First-principles data

With r2SCAN, we obtain for MnVSe3 in P21/m, monoclinic (+2.25% equibiaxial strain in (001)) a DOS near EF (about ±0.2 eV) of 0.360 states/eV per atom and a largest single-site spin moment (m_max) of 3.849 μ_B.
Calculations on Rh5Pt in P-62m, hexagonal with LDA yield a DOS near EF (about ±0.2 eV) of 1.784 states/eV per atom.
With HSE06, we obtain for BaCoGa6 in P4/mmm, tetragonal (pressurized to 15 GPa) a DOS near EF (about ±0.2 eV) of 0.256 states/eV per atom.
Calculations on Mn3Fe2Co2 in R3m, rhombohedral (under biaxial strain of +1% in the (0001) plane, other dimensions fixed) with r2SCAN+rVV10 yield a DOS near EF (about ±0.2 eV) of 1.454 states/eV per atom.
Calculations on Hg2Cd2STe3 in Pmmm, orthorhombic with GAM yield a DOS near EF (about ±0.2 eV) of 0.409 states/eV per atom.
With r2SCAN, we obtain for Co5Ir in P4/mmm (-1.5% biaxial strain in the (001) plane) a DOS near EF (about ±0.2 eV) of 0.827 states/eV per atom, a degree of spin polarisation around EF of -57.63 % and a largest single-site spin moment (m_max) of 1.991 μ_B.
Calculations on LaAu4Zn3 in P4/mmm, tetragonal with HSE06 yield a DOS near EF (about ±0.2 eV) of 0.366 states/eV per atom.
With r2SCAN, we obtain for ScTiCu4Ga2 in P4/mmm, tetragonal a DOS near EF (about ±0.2 eV) of 0.464 states/eV per atom, a degree of spin polarisation around EF of 27.63 % and a largest single-site spin moment (m_max) of 0.699 μ_B.
Calculations on ZrTa6Nb2 in P-3m1, trigonal with WC yield a DOS near EF (about ±0.2 eV) of 1.411 states/eV per atom.
Calculations on ScP in P-6m2, hexagonal ([11-20] axis strained uniaxially by +1.5%) with rSCAN yield a DOS near EF (about ±0.2 eV) of 0.114 states/eV per atom.
With HSE06, we obtain for Gd2Sc2O in P4/mmm, tetragonal (pressurized to 8 GPa) a DOS near EF (about ±0.2 eV) of 0.523 states/eV per atom, a degree of spin polarisation around EF of 2.82 % and a largest single-site spin moment (m_max) of 6.962 μ_B.
With vdW-DF3-opt1, we obtain for Au3Cu in Pm-3m, cubic (remark: doubtful) a DOS near EF (about ±0.2 eV) of 0.332 states/eV per atom.
With optB86b-vdW, we obtain for Ti2Ir3CuSi4 in P-4m2 a DOS near EF (about ±0.2 eV) of 0.691 states/eV per atom.
With r2SCAN, we obtain for NbCo2Ir in Fm-3m, cubic (lattice fixed to that of NbCo2Al) a DOS near EF (about ±0.2 eV) of 1.123 states/eV per atom, a Fermi velocity averaged over the Fermi surface of 3.129 10⁵ m/s, a degree of spin polarisation around EF of -11.59 % and a largest single-site spin moment (m_max) of 1.859 μ_B.
Calculations on YPd2Al3 in P6/mmm, hexagonal with HSE06 yield a DOS near EF (about ±0.2 eV) of 0.368 states/eV per atom.
With HSE06, we obtain for Ru4CoAu4 in I4/mmm, tetragonal (-2.4% equibiaxial strain in (100)) a DOS near EF (about ±0.2 eV) of 0.488 states/eV per atom, a degree of spin polarisation around EF of 5.13 % and a largest single-site spin moment (m_max) of 2.522 μ_B.
Calculations on epsilon-Fe ([11-20]–[1-100] shear strain: +1.2%) with LDA yield a DOS near EF (about ±0.2 eV) of 1.117 states/eV per atom, a Fermi velocity averaged over the Fermi surface of 3.857 10⁵ m/s, a strain energy Es of 0.807 meV atom⁻¹ and a shearing stress (τ) of 2.406 GPa.
Calculations on Pd3Zn in Cmmm, orthorhombic (lattice fixed to that of Pd3Au) with PBEsol yield a DOS near EF (about ±0.2 eV) of 0.917 states/eV per atom, a Fermi velocity averaged over the Fermi surface of 3.712 10⁵ m/s, a GH of 44.40 GPa, a Young's modulus E in the Hill approximation of 119.6 GPa, a ν_VRH of 0.346 and a polycrystalline longitudinal sound velocity of 4.233 km s⁻¹.
With rev-vdW-DF2, we obtain for GaSnBi in I4mm, tetragonal (-1% equibiaxial strain in (100)) a DOS near EF (about ±0.2 eV) of 0.522 states/eV per atom and a Fermi velocity averaged over the Fermi surface of 10.54 10⁵ m/s.
Calculations on Ta3MnFe2 in P4/mmm, tetragonal with PBEsol+SOC (remark: doubtful) yield a DOS near EF (about ±0.2 eV) of 0.646 states/eV per atom and a largest single-site spin moment (m_max) of 1.073 μ_B.
Calculations on P2AsSe2 in C2/m, monoclinic with rev-vdW-DF2 yield a DOS near EF (about ±0.2 eV) of 0.102 states/eV per atom.
Calculations on Fe5CoPd2Ni2 in P4/mmm, tetragonal (under biaxial strain of +2% in the (001) plane, other dimensions fixed) with PBEsol yield a DOS near EF (about ±0.2 eV) of 0.887 states/eV per atom, a degree of spin polarisation around EF of -63.31 %, a largest single-site spin moment (m_max) of 2.953 μ_B, a strain energy Es of 10.12 meV atom⁻¹ and a mean in-plane stress (negative in compression) of 6.757 GPa.
Calculations on ordered W0.25Mo0.75 in P2/m, monoclinic ([001] axis strained uniaxially by +1.5%) with PBEsol yield a DOS near EF (about ±0.2 eV) of 0.596 states/eV per atom, a Fermi velocity averaged over the Fermi surface of 7.003 10⁵ m/s, a strain energy Es of 3.669 meV atom⁻¹ and a uniaxial tensile stress (negative in compression) of 5.191 GPa.
Calculations on Hf3Pt in Pm-3n with r2SCAN yield a DOS near EF (about ±0.2 eV) of 1.060 states/eV per atom.